Simulation summary

crystal; system; functional; remark; result
the gas-phase ion-pair formation e⁻ + BH(OtBu) → BH⁻ + OtBu⁺ (rearranged) + e⁻; -; ωB97M-V//ωB97X-D3(BJ); not checked against measurements; thermochemical threshold energy at 0 K 10.78 eV
In-Ga-Zn oxide (amorphous, 3:1:1 metal atomic ratio); In atom (bonded to 6 O at 2.12 to 2.36 Å), pristine structure from quench run 3; HSE06 on r2SCAN geometries; "such values missed their lab check, which had only other elements; a learned potential made the glass"; quadrupole coupling C_Q of ¹¹⁵In -223 MHz